Q: What does PET-OMat-S (machine-learned potential) give for Hf₂Zr₂C₃N (#166)?
A: The formation energy from the elements is -1.2 eV per atom.

Task: estimate the PET-OMat-S+D3(BJ) (machine-learned potential) result for Cd4TeSe2S (P-42m).
Answer: formation energy from the elements -0.5 eV per atom

Task: estimate the GGA-PBEsol result for MoP (#225).
Answer: formation energy from the elements -0.1 eV per atom

Task: estimate the rev-vdW-DF2 result for PbGeO₂ (#129).
Answer: formation energy from the elements -1.2 eV per atom

Q: What does GGA-PBE give for Hf3Zr4N7 (C2/m)?
A: The formation energy from the elements is -1.8 eV per atom.

Task: estimate the SevenNet-l3i5 (machine-learned potential) result for VMnFe₄ (#187).
Answer: formation energy from the elements 0.0 eV per atom

Q: What does MS2 give for ZrTa₂N₃ (#139) (remark: doubtful: it includes the strain energy of another functional's geometry)?
A: The formation energy from the elements is -1.2 eV per atom.

Q: What does GGA-PBEsol give for ZrGe₃O₈ (#8)?
A: The formation energy from the elements is -2.1 eV per atom.

Task: estimate the GGA-PBE result for ordered Ge₀.₄₃₇₅Si₀.₅₆₂₅ (#156).
Answer: formation energy from the elements 0.0 eV per atom

Task: estimate the GGA-PBE result for GaVO₄ (#65).
Answer: formation energy from the elements -2.0 eV per atom

Q: What does PET-OMAD-S (machine-learned potential) give for In₃Sn (#65) (remark: doubtful: it relaxed to a cell whose proportions differ from the given one's by over 8%)?
A: The formation energy from the elements is 0.0 eV per atom.

Task: estimate the GGA-PBEsol result for Sc₂InGaS₆ (#146).
Answer: formation energy from the elements -1.2 eV per atom